Compound; Space group; System; Functional; Remark; Result
Pt2Sn3; #194; r2SCAN lattice parameters and atomic positions; LAK + Boltzmann transport with a constant relaxation time; "the same calculation in r2SCAN missed its lab check on Hall coefficients for a constant mean free path; so anisotropic that a polycrystal's value can lie far from the mean"; "ordinary Hall effect (OHE) coefficient in a weak a-axis magnetic field at 295 K (negative for electrons) 2.94 ×10⁻¹⁰ m³/C; low-field ordinary Hall coeff. (295 K, B ∥ c, n-type negative) 1.92 ×10⁻¹⁰ m³/C; low-field ordinary Hall constant at 295 K, averaged over field directions (positive if hole-like) 2.60 ×10⁻¹⁰ m³/C"
CsCl-type CaTl; -; r2SCAN lattice parameters and atomic positions; r2SCAN + Boltzmann transport with a constant relaxation time; this method missed its lab check on Hall coefficients for a constant mean free path; ordinary RH (295 K, B → 0) 0.367 ×10⁻¹⁰ m³/C